non-crystalline In-Zn oxide of metal composition In:Zn = 1:2, Zn atom (bonded to 4 O at 1.92 to 2.05 Å), quenched, defect-free, sample ID 1 / LAK on r2SCAN geometries (remark: such values missed their lab check; a learned potential made the glass) / ⁶⁷Zn quadrupolar coupling constant C_Q 20.0 MHz
reaction IrO₂(OH)₂(g) + e⁻ → IrO(OH)₂⁺(g) + O(g) + 2e⁻ / CCSD(T)//ωB97X-D3(BJ) (remark: not checked against measurements; some of this molecule's thresholds have a large triples correction) / thermochemical onset at 0 K 12.40 eV
am-InGaZnO₄, Zn atom (bonded to 4 O; 3.29 Å from the defect) at interstitial H (charge -1; as H on metal; nearest metals In at 1.9 Å, Zn at 2.1 Å, Ga at 2.1 Å, Zn at 2.3 Å and In at 3.1 Å) / r²SCAN (remark: such values missed their lab check; a learned potential made the glass; usually not the lowest form at this charge) / ⁶⁷Zn quadrupolar coupling constant C_Q -31.6 MHz / quadrupolar asymmetry 0.87
gas-phase dissociation AcOtBu → OtBu + CH3CO, parent molecule: tert-butyl acetate / r2SCAN-D4//ωB97X-D3(BJ) (remark: not checked against measurements) / 0 K bond dissociation energy 3.99 eV
non-crystalline Ga-Zn oxide of metal composition Ga:Zn = 5:1, O atom (bonded to 2 Ga and 1 Zn at 1.81 to 2.07 Å), quenched, defect-free, sample ID 2 / HSE06 on r2SCAN geometries (remark: such values missed their lab check; a learned potential made the glass) / oxygen-17 quadrupolar coupling C_Q -4.45 MHz
(1̄11)-oriented monoclinic HfO₂ after surface hydroxylation (2.3 × 10¹⁴ terminal and 2.3 × 10¹⁴ bridging OH groups/cm²), Cl atom (bonded to Si) of intact adsorbed SiCl4, areal coverage of 0.76 per square nanometer / r2SCAN ΔSCF on r2SCAN+rVV10 geometries (remark: its lab check passed, but had no case like this; at best metastable, as a reacted form is lower) / chlorine 2p3/2 ionisation energy referred to the adsorbate-free surface's vacuum level after calibration against a single measured line 204.88 eV
AlHBr adsorbate on the Al/Sc-terminated Al₃Sc(111) facet / RPBE//rev-vdW-DF2 (remark: the same calculation in rev-vdW-DF2 missed its lab check) / formation energy relative to Al(s) and HBr(g) -1.58 eV
•Si≡(Ge,O,Si) dangling bond near the interface of the HfO₂/SiO₂/Si₀.₇₅Ge₀.₂₅(001) stack with the Si₀.₇₅Ge₀.₂₅ strained to Si, 0.6 Å into the Si0.75Ge0.25 from interface 1, the upper (001) face of Si0.75Ge0.25 against SiO2, total charge 0, reaction: Si• + HF → Si-F + H / HSE06 + transition-state theory with a kT/h prefactor (remark: one path at one site in one model; the released atom ends up bonded, not free; an end point may not be fully relaxed; the reactants have a lower arrangement; not checked against measurements) / base-10 logarithm of the zero-point-corrected forward rate in s⁻¹ at 125 °C 1.8 / base-10 logarithm of the zero-point-corrected forward rate in s⁻¹ at 400 °C 6.6
Al(C₂H₅)₃_ad → Al(C₂H₅)₂_ad + C₂H₅_ad on CuAl₂(001) (θ phase, Al-terminated, 2.2 preadsorbed acac/nm²), 1.83 nm² cell, acac: acetylacetonate / harmonic transition-state theory on RPBE//rev-vdW-DF2 (remark: the layer has a lower arrangement that the search missed; the surface itself rearranges; the layer rearranges into a higher form than its reference, and a lower one may exist; only an estimate, as no saddle converged; may be too fast, as any rise to the separated fragments isn't counted) / log10 of the unblocked reaction probability per gas-surface encounter at 300 °C (no blocking by the layer) -27.2
rutile TiO₂ supercell (16 formula units) containing 1 oxygen vacancy and 2 Al substituting for Ti, lowest-energy arrangement considered, -1% biaxial epitaxial strain, (001) film, space group Cm, No. 8, ideal rutile axes ordered a ≤ b / GGA-PBEsol (remark: not checked against measurements; the rutile cell can't hold a distortion that may lower it; functionals disagree on whether it's polar; the cell is polar, so this may be a frozen ferroelectric's response; undoped rutile TiO2 comes out much too soft; includes local shifts around the defects) / ionic contribution to the polarization based on formal charges 8.7 μC/cm²
α-quartz SiO2 in P3221, S on O's site next to a vacancy of O, charge 0, atom: S with 2 Si at 2.09 to 2.10 Å, part of the defect / r2SCAN ΔSCF (remark: such values missed their lab check, which had only other elements) / S 2p core-level shift with respect to S_O in the 0 charge state -0.14 eV / initial-state S 2p binding-energy shift with respect to the S_O defect with charge 0 0.02 eV / S 2p XPS shift due to final-state effects (referenced to sulfur substituting for oxygen in the 0 charge state) -0.16 eV
carbon-bridged OSG (SiCOH) with bridging CH₂:O = 1:3 (model Si₃₂C₁₆O₄₈H₃₂), one CH4 molecule, at the diffusion bottleneck of one model cell, within a ring of 11 silicon, 5 carbon and 6 oxygen atoms, centred 1.43 Å from the nearest atom of the undistorted glass, with a closest contact of 1.79 Å between H and H / transition-state theory on r2SCAN+rVV10 (remark: not checked against measurements; the glass is a bond-switching model; uncertain by an order of magnitude or more; a real film may be far more permeable) / decimal logarithm of the permeability P (mol m⁻¹ s⁻¹ Pa⁻¹) of that simulation cell in the dilute-gas limit at 25 °C -38.1 / decimal logarithm of the permeability P (mol m⁻¹ s⁻¹ Pa⁻¹) of that simulation cell in the dilute-gas limit at 200 °C -29.5 / decimal logarithm of the permeability P (mol m⁻¹ s⁻¹ Pa⁻¹) of that simulation cell in the dilute-gas limit at 400 °C -25.1
clean Co(0001) surface, reaction Ru(EtCp)2 → C14H17Ru* + H* (by C-H scission; Ru(EtCp)2 = bis(ethylcyclopentadienyl)ruthenium) at a full inhibitor layer of ethanol (bound by EtOH → C2H5O* + ½ H2; 5.4 per nm²), supercell area of 1.47 nm² / rev-vdW-DF2//r2SCAN+rVV10 (remark: not checked against measurements; an unconfirmed saddle; the inhibitors move aside, over an unknown barrier) / transition-state energy relative to the separated reactants 2.22 eV / activation energy from the adsorbed state 2.77 eV / ΔE‡ shift of the TS level by the inhibitor (inhibited − uninhibited, best site on each) 2.60 eV
amorphous Si3N4 with 4.3 NH2 and 4.3 NH per nm², reaction Mo(CO)6 → MoC6O6(NH2)* (in which the surface's Si-N bond parts, with what it took from the surface in brackets) at a full inhibitor layer of HCOOH (bound by HCOOH + NH2* → CHO2* + NH3; 4.3 per nm²), less one molecule per cell,, 1.16 nm² cell / ωB97M-V//r2SCAN+rVV10 (remark: not checked against measurements; an unconfirmed saddle; its edge-sharing tetrahedra may be unusually reactive; one patch of a glass that a learned potential made; the slab has a lower form) / transition-state energy relative to the separated reactants 0.88 eV / activation energy from the adsorbed state 1.60 eV / ΔE‡ shift of the TS level by the inhibitor (inhibited − uninhibited, best site on each) -0.28 eV
cleavage of the Y(SiH₃)Cl–Cl bond in gas-phase Y(SiH₃)Cl₂ / B2GP-PLYP-D3(BJ)//ωB97X-D3(BJ) (remark: not checked against measurements) / 0 K bond dissociation energy 5.30 eV
amorphous In-Ga-Zn oxide (In:Ga:Zn = 1:3:6), O atom (bonded to 2 Ga and 1 Zn; to 3 Ga and 1 Zn without the defect; 3.55 Å from the defect) at an O vacancy (charge +2; the missing O was bonded to 1 Ga and 2 Zn; nearest metals Ga at 1.8 Å, Zn at 2.6 Å, Zn at 3.0 Å, Zn at 3.3 Å and Zn at 3.5 Å) / r²SCAN (remark: such values missed their lab check; a learned potential made the glass; includes a lasting rearrangement of the glass) / oxygen-17 quadrupolar coupling C_Q 3.21 MHz / quadrupolar asymmetry 0.18
the aqueous cleavage of the Si-N bond of SiF2-NH in the ring SiF2NH(SiH2NH)2 (a cluster model of silicon nitride) by OH⁻, 3 further explicit waters, etchant at 1 mol/L, associative path / LC-ωPBE-D3(BJ)/SMD//B3LYP-D4 (remark: this method missed its lab check) / free energy of the pre-reaction complex with respect to the isolated reactants at 25 °C 34.1 kJ mol⁻¹ / G(TS1) − G(separated reactants) for Si–O formation at 25 °C 62.1 kJ mol⁻¹ / G(first intermediate, adduct) − G(separated reactants) at 25 °C -23.0 kJ mol⁻¹ / TS2 free energy referenced to the free reactants (H-transfer step, T = 25 °C) 13.8 kJ mol⁻¹ / ΔG(IM2) relative to isolated reactants (adduct, T = 25 °C) 9.2 kJ mol⁻¹ / ΔG of the product complex vs. separated reactants (25 °C) -71.0 kJ mol⁻¹
reaction HfCl₄(CO)(g) → HfCl₄(g) + CO(g) / B2GP-PLYP-D3(BJ)//ωB97X-D3(BJ) (remark: not checked against measurements) / 0 K bond dissociation energy 0.29 eV
4H-SiC in P6₃mc, H interstitial defect complexed with a C interstitial (Hᵢ–Cᵢ), 4H polytype, charge -1, C1 symmetry, local vibrational mode: the 2nd highest of 7 found about its light atoms, a bend or wag of H across its bond to C / HSE06 at r2SCAN's lattice (remark: further local modes may be missing) / mode frequency (harmonic) 1467 cm^-1
bixbyite In2O3 in Ia-3, Se on O's site, with the pure elements as reservoirs / rev-vdW-DF2 with HSE06 band edges (remark: not checked against measurements) / ΔHf (EF = E_VBM + Eg/2) 3.68 eV / equilibrium charge state for a mid-gap Fermi level 2 e
HfF₄(100) + 1 HfF₄ unit, reaction Hf* + TMEDA(g) → Hf(TMEDA)* (TMEDA = tetramethylethylenediamine) at the added Hf atom (originally bonded to 6 F), cell area 1.52 nm² / rev-vdW-DF2//r2SCAN+rVV10 (remark: not checked against measurements) / ΔE_uptake of the ligand -2.46 eV
gaseous PdMe2, name: dimethylpalladium / binary-encounter-Bethe (BEB) theory on Hartree-Fock orbitals with an ωB97M-V threshold (remark: not checked against measurements; Hartree-Fock's electronic state may differ from DFT's) / σ_ion (total, electron impact, 70 eV) 12.1 Å² / σ_ion (total, electron impact, 100 eV) 11.8 Å² / σ_ion (total, electron impact, 200 eV) 9.62 Å² / σ_ion (total, electron impact, 500 eV) 5.78 Å² / σ_ion (total, electron impact, 1000 eV) 3.54 Å²
a free-standing (010) film of 6 cation layers cut from polar orthorhombic (Pca21) Hf0.5Zr0.5O2, polar axis c, Hf and Zr in alternate planes, in-plane lattice relaxed, with areas as cut, bare / r2SCAN+rVV10 (remark: this method missed its lab check) / percent change in the distance between cation planes 1 and 2 with respect to the bulk (counting inward from each surface and averaging the two) -3.5 % / percent change in the distance between cation planes 2 and 3 with respect to the bulk (counting inward from each surface and averaging the two) 0.2 % / percent change in the distance between cation planes 3 and 4 with respect to the bulk (counting inward from each surface and averaging the two) -0.8 %
gaseous Si(vinyl)Cl⁺, doublet, cation of: chloro(vinyl)silicon / ωB97X-D3(BJ) / zero-point energy EZP 1.204 eV / ω_min (harmonic) 86 cm^-1 / highest harmonic frequency 3252 cm^-1